With DFT (r2SCAN), we obtain for an O atom (bonded to 2 In and 2 Zn at 2.04 to 2.10 Å) in a-InGaZnO4 at a low density of 5.53 g/cm³ (defect-free, quenched sample 3) (remark: such values missed their lab check; a learned potential made the glass) a nuclear quadrupole coupling constant C_Q of ¹⁷O of 4.52 MHz and a quadrupolar asymmetry of 0.06.